Crystal & Symmetry & Case & Method & Remark & Result \\
\hline
Sc3MgRu2 & P4/mmm & (101) top surface, current along [010], single crystal with fully diffuse surfaces & r2SCAN + a Boltzmann size-effect model & not checked against measurements; its bulk resistivity comes from a calculation that missed its lab check & thin-film resistivity at 295 K and 5 nm thickness 21.6 μΩ-cm; thin-film resistivity at 295 K and 10 nm thickness 17.3 μΩ-cm; thin-film resistivity at 295 K and 20 nm thickness 14.9 μΩ-cm \\
vacant O site near the boundary between non-crystalline SiO2 and non-crystalline InGaZnO4 & - & z = 3.1 Å into a-InGaZnO4 (z = 0 at interface 2), bonding neighbors: 1 Ga, 1 In, 1 Zn & HISS & one site in one model; the glass itself may hold the carrier; not converged with the cell's size; a lower structure may be missing; the same calculation in HSE06 missed its lab check & Fermi level above the amorphous InGaZnO4 VBM at which charge states +2 and 0 have equal formation energy 2.94 eV \\